Calculated properties

formula	symmetry	functional	calculated band gap with SOC [eV]
Mg2IrIn	P4/mmm	r2SCAN meta-GGA	0.00
Nb2PtTe6	C2/m	HSE06 hybrid DFT	0.00
FeW$_{3}$Ta$_{4}$	#47	r2SCAN meta-GGA	0.00
AlAuNi$_{2}$	#59	r2SCAN meta-GGA	0.00
Ti2VAu	P4/mmm	r2SCAN meta-GGA	0.00
Sr2Ga3Sn	Fmmm	r2SCAN meta-GGA	0.00
Y$_{2}$GeTe	#160	HSE06 hybrid DFT	0.00
HfCuAl	P-62m	r2SCAN meta-GGA	0.00
Ca3InBi2N	Immm	HSE06 hybrid DFT	0.00
IrBaNa	#166	r2SCAN meta-GGA	0.00
Eu$_{2}$SrSbBr$_{3}$	#123	r2SCAN+rVV10	0.00
Ta4CSe5	C2/m	HSE06 hybrid DFT	0.00